compound, system, functional, remark, result
"a-InGaZnO₄ (low density, 4.75 g/cc)", "O atom (bonded to 2 Ga and 1 Zn; 3.52 Å from the defect) at an O vacancy (charge +2; the missing O was bonded to 1 In, 1 Ga and 1 Zn; nearest metals Zn at 1.9 Å, In at 2.2 Å, Ga at 2.5 Å, Ga at 3.2 Å and Ga at 3.3 Å)", r2SCAN meta-GGA, "not checked against measurements; a learned potential made the glass; without the cell's charged background, about 0.2 eV higher per unit of positive charge; with the core hole its sign may differ", initial-state O 1s binding-energy shift (relative to its element's mean in the defect-free film) 0.11 eV; initial-state O 1s binding-energy shift (relative to the same atom without the defect) 0.61 eV
amorphous In-Ga-Zn oxide (In:Ga:Zn = 5:1:6), "O atom (bonded to 1 In and 3 Zn; 3.35 Å from the defect) at interstitial H (charge +1; as a hydroxyl; nearest metals Zn at 2.4 Å, Zn at 2.4 Å, In at 2.5 Å, Zn at 2.8 Å and In at 2.9 Å)", r2SCAN meta-GGA, "not checked against measurements; a learned potential made the glass; without the cell's charged background, about 0.2 eV higher per unit of positive charge; with the core hole its sign may differ", initial-state O 1s binding-energy shift (relative to its element's mean in the defect-free film) -0.07 eV; initial-state O 1s binding-energy shift (relative to the same atom without the defect) 0.12 eV
amorphous phase of In-Ga-Zn-O with 4:2:3 cation stoichiometry, "O atom (bonded to 1 In, 1 Ga and 1 Zn; 2.71 Å from the defect) at an O vacancy holding two H (charge 0; as two H on metals; the missing O was bonded to 3 In and 1 Zn; nearest metals Zn at 2.1 Å, In at 2.2 Å, In at 2.3 Å, In at 2.5 Å and Zn at 3.1 Å)", r2SCAN meta-GGA, not checked against measurements; a learned potential made the glass; with the core hole its sign may differ, initial-state O 1s binding-energy shift (relative to its element's mean in the defect-free film) -0.12 eV; initial-state O 1s binding-energy shift (relative to the same atom without the defect) -0.23 eV
amorphous Ga-Zn mixed oxide with a molar Ga-to-Zn ratio of 5:1, "O atom (bonded to 2 Ga and 1 Zn; to 2 Ga and 2 Zn without the defect; 2.52 Å from the defect) at interstitial H (charge +1; as a hydroxyl; nearest metals Ga at 2.5 Å, Ga at 2.5 Å, Zn at 2.5 Å, Zn at 2.5 Å and Ga at 2.6 Å)", r2SCAN meta-GGA, "not checked against measurements; a learned potential made the glass; includes a lasting rearrangement of the glass; without the cell's charged background, about 0.2 eV higher per unit of positive charge; with the core hole its sign may differ", initial-state O 1s binding-energy shift (relative to its element's mean in the defect-free film) 0.08 eV; initial-state O 1s binding-energy shift (relative to the same atom without the defect) -0.29 eV
amorphous phase of In-Ga-Zn-O with 1:1:4 cation stoichiometry, "O atom (neighbours Ga at 1.83 Å (which has 4 O), Zn at 1.98 Å (4 O), In at 2.14 Å (5 O)), quenched structure 3, no defects", r2SCAN meta-GGA, not checked against measurements; a learned potential made the glass, initial-state O 1s binding-energy shift (relative to its element's mean in the defect-free film) -0.21 eV
a-Ga₂O₃, "O atom (bonded to 3 Ga; 3.71 Å from the defect) at interstitial H (charge -1; as a hydroxyl; nearest metals Ga at 2.5 Å, Ga at 2.5 Å, Ga at 2.6 Å, Ga at 2.7 Å and Ga at 2.7 Å)", r2SCAN meta-GGA, "not checked against measurements; a learned potential made the glass; metals trap two of the electrons, and in HSE06 such forms are almost never as stable as charge +1; includes a lasting rearrangement of the glass; without the cell's charged background, about 0.2 eV higher per unit of positive charge; with the core hole its sign may differ", initial-state O 1s binding-energy shift (relative to its element's mean in the defect-free film) 0.53 eV; initial-state O 1s binding-energy shift (relative to the same atom without the defect) 0.24 eV
amorphous phase of In-Ga-Zn-O with 3:1:1 cation stoichiometry, "O atom (bonded to 4 In; 3.86 Å from the defect) at an O vacancy (charge +2; the missing O was bonded to 3 In; nearest metals In at 2.2 Å, In at 2.2 Å, In at 2.7 Å, In at 3.4 Å and In at 3.6 Å)", r2SCAN meta-GGA, "not checked against measurements; a learned potential made the glass; includes a lasting rearrangement of the glass; without the cell's charged background, about 0.2 eV higher per unit of positive charge; with the core hole its sign may differ", initial-state O 1s binding-energy shift (relative to its element's mean in the defect-free film) 0.21 eV; initial-state O 1s binding-energy shift (relative to the same atom without the defect) 0.18 eV
amorphous phase of In-Ga-Zn-O with 10:1:1 cation stoichiometry, "O atom (bonded to 3 In; 2.70 Å from the defect) (the lower in shift of 2 such) at an O vacancy (charge 0; the missing O was bonded to 3 In; nearest metals In at 1.8 Å, In at 2.3 Å, In at 2.3 Å, In at 3.1 Å and In at 3.6 Å)", r2SCAN meta-GGA, not checked against measurements; a learned potential made the glass; it may ionize in a larger cell; with the core hole its sign may differ, initial-state O 1s binding-energy shift (relative to its element's mean in the defect-free film) 0.36 eV; initial-state O 1s binding-energy shift (relative to the same atom without the defect) 0.26 eV
amorphous In-Ga oxide (In:Ga = 1:1), "O atom (bonded to 2 In and 1 Ga; 3.52 Å from the defect) at an O vacancy (charge 0; the missing O was bonded to 4 In; nearest metals In at 1.7 Å, In at 2.1 Å, In at 2.5 Å, In at 2.6 Å and Ga at 3.8 Å)", r2SCAN meta-GGA, not checked against measurements; a learned potential made the glass; includes a lasting rearrangement of the glass; with the core hole its sign may differ, initial-state O 1s binding-energy shift (relative to its element's mean in the defect-free film) -0.31 eV; initial-state O 1s binding-energy shift (relative to the same atom without the defect) 0.10 eV
amorphous phase of In-Ga-Zn-O with 1:3:6 cation stoichiometry, "O atom (bonded to 2 Ga and 2 Zn; 3.27 Å from the defect) at an O vacancy holding one H (charge +1; as H on metal; the missing O was bonded to 1 Ga and 2 Zn; nearest metals Ga at 1.8 Å, Zn at 1.9 Å, Zn at 2.3 Å, Zn at 2.6 Å and Ga at 3.3 Å)", r2SCAN meta-GGA, "not checked against measurements; a learned potential made the glass; without the cell's charged background, about 0.2 eV higher per unit of positive charge; with the core hole its sign may differ", initial-state O 1s binding-energy shift (relative to its element's mean in the defect-free film) 0.22 eV; initial-state O 1s binding-energy shift (relative to the same atom without the defect) 0.05 eV
amorphous In-Zn mixed oxide with a molar In-to-Zn ratio of 2:1, "O atom (neighbours Zn at 1.93 Å (which has 4 O), In at 2.10 Å (5 O), In at 2.11 Å (4 O); 2.45 Å from the defect) at interstitial H (charge -1; as H on metal; nearest metals Zn at 1.7 Å, In at 2.0 Å, Zn at 2.7 Å, In at 2.8 Å and In at 3.2 Å)", r2SCAN meta-GGA, "not checked against measurements; a learned potential made the glass; usually not the lowest form at this charge; without the cell's charged background, about 0.2 eV higher per unit of positive charge; with the core hole its sign may differ", initial-state O 1s binding-energy shift (relative to its element's mean in the defect-free film) -0.31 eV; initial-state O 1s binding-energy shift (relative to the same atom without the defect) -0.60 eV
amorphous In-Ga-Zn oxide (In:Ga:Zn = 3:2:1), "O atom (bonded to 2 In and 1 Ga; to 3 In and 1 Zn without the defect; 2.42 Å from the defect) at an O vacancy (charge +2; the missing O was bonded to 2 In and 2 Ga; nearest metals In at 2.2 Å, Ga at 2.2 Å, Ga at 2.3 Å, In at 2.4 Å and In at 3.0 Å)", r2SCAN meta-GGA, "not checked against measurements; a learned potential made the glass; includes a lasting rearrangement of the glass; without the cell's charged background, about 0.2 eV higher per unit of positive charge; with the core hole its sign may differ", initial-state O 1s binding-energy shift (relative to its element's mean in the defect-free film) 0.11 eV; initial-state O 1s binding-energy shift (relative to the same atom without the defect) -0.04 eV
amorphous Ga-Zn mixed oxide with a molar Ga-to-Zn ratio of 1:1, "O atom (bonded to 2 Ga and 1 Zn; 3.44 Å from the defect) at interstitial H (charge -1; as H on metal; nearest metals Zn at 1.6 Å, Ga at 2.2 Å, Ga at 2.4 Å, Ga at 2.9 Å and Ga at 3.0 Å)", r2SCAN meta-GGA, "not checked against measurements; a learned potential made the glass; usually not the lowest form at this charge; without the cell's charged background, about 0.2 eV higher per unit of positive charge; with the core hole its sign may differ", initial-state O 1s binding-energy shift (relative to its element's mean in the defect-free film) -0.03 eV; initial-state O 1s binding-energy shift (relative to the same atom without the defect) -0.03 eV
amorphous In-Zn mixed oxide with a molar In-to-Zn ratio of 1:3, "O atom (bonded to 1 In and 3 Zn; 3.18 Å from the defect) at interstitial H (charge +1; as a hydroxyl; nearest metals Zn at 2.2 Å, Zn at 2.3 Å, In at 2.7 Å, In at 2.8 Å and Zn at 2.9 Å)", r2SCAN meta-GGA, "not checked against measurements; a learned potential made the glass; without the cell's charged background, about 0.2 eV higher per unit of positive charge; with the core hole its sign may differ", initial-state O 1s binding-energy shift (relative to its element's mean in the defect-free film) -0.05 eV; initial-state O 1s binding-energy shift (relative to the same atom without the defect) 0.06 eV
a-HfO₂ on a-SiO₂ (model 2), model's only O atom bonded to two Hf in the amorphous HfO2 in a stack, PBEsol on HSE06 geometries, atoms' shifts narrowly missed their lab check; one small model of the interface, initial-state O 1s binding-energy shift (relative to the mean line inside the amorphous HfO2) -0.44 eV
amorphous phase of In-Ga-Zn-O with 5:1:3 cation stoichiometry, "O atom (bonded to 2 In and 2 Zn; 3.56 Å from the defect) at an O vacancy holding two H (charge +2; as one H on metal and a hydroxyl; the missing O was bonded to 2 In and 1 Zn; nearest metals In at 2.0 Å, In at 2.1 Å, Zn at 2.3 Å, In at 3.2 Å and Zn at 3.3 Å)", r2SCAN meta-GGA, "not checked against measurements; a learned potential made the glass; without the cell's charged background, about 0.2 eV higher per unit of positive charge; with the core hole its sign may differ", initial-state O 1s binding-energy shift (relative to its element's mean in the defect-free film) 0.18 eV; initial-state O 1s binding-energy shift (relative to the same atom without the defect) 0.03 eV